Computed values

Crystal  Symmetry  Theory  Result
Ba2PuAmO6  Immm  r2SCAN+U  opposite-spin valence band edge below the VBM 1.81 eV; CBM offset between the two spin channels 1.51 eV
RuIr2  P-3m1  DFT (r2SCAN)  L* (CIELAB colour) 90; redness (a*) 0.00; yellowness (b*) 1; CIELAB chroma C* 1
Ba2Pt3Ge5  Ibam  DFT (r2SCAN)  Pt–Ge nearest-neighbor distance 2.54 angstrom; Ba–Ge nearest-neighbor distance 3.32 angstrom
Ho2CF2  P-3m1  DFT (r2SCAN)  mean atomic volume 14.3 A^3/atom